formula  space group  case  theory  remark  result
ScGa$_{15}$As$_{12}$P$_4$  R3m  -  r²SCANh  -  mean atomic volume 22.3 Å^3/atom
Ir2Ge5  C2/c  -  r²SCAN  -  magnetic moment per atom 0.00 μ_B/atom
Ti$_2$In$_2$N  R$\bar{3}$m  -  r²SCAN  -  modulus of rigidity (G) 42 GPa; elastic modulus 112 GPa
MnZn$_8$  I4/mmm  -  r²SCAN  -  formation energy E$_f$ of the most favorable swap defect between two different elements 0.02 eV
In2Si2O7  C2/m  -  derived from HSE06, and from the study of doping limits (r²SCAN, against HSE06's band edges)  -  Fermi energy range ΔE$_F$ between the two doping limits 4.01 eV
BeZn$_7$In$_8$P$_8$S$_8$  P1  -  HSE06  -  formation energy -0.58 eV atom⁻¹
TmGaS3  P21/m  -  HSE06+D3  4f moments left out  magnetic moment per atom 0.00 μ_B/atom
Ag$_{18}$CoN$_6$Se$_5$O$_{18}$  P3  -  r²SCAN  -  bulk modulus 60 GPa
CdZn4Te5  I-4  -  r²SCAN+rVV10  -  hydrogenic donor binding energy 14.0 meV; donor Bohr radius 49.2 Å; static dielectric constant for point-charge screening 10.4
Pd8ReSe15 (palladium rhenium selenide)  P1  -  r²SCAN+rVV10  -  modulus of rigidity (G) 20 GPa; elastic modulus 55 GPa
ScHf$_5$N$_5$  C2/m  -  LDA  -  crystal density 12.63 g/cc; energy relative to the most stable decomposition products 4 meV/atom; electronic density of states at the Fermi level N(E$_F$) 0.32 per eV per atom
LuPdGa  Pnma  -  r²SCAN  -  modulus of rigidity (G) 31 GPa; elastic modulus 84 GPa
Sr$_3$P$_4$  Fdd2  (101) surface plane  r²SCAN  -  surface energy per unit area 0.65 J/m^2
BaSiP2  C2/c  -  r²SCAN+rVV10  -  bulk modulus 60 GPa
NaAl(CO$_3$)(OH)$_2$ (dihydroxyaluminum sodium carbonate)  Imma  -  HSE06  -  calculated band gap 7.06 eV
Y2Rh2Zn  Immm  (112) surface  r²SCAN  -  surface energy per unit area 1.29 J/m^2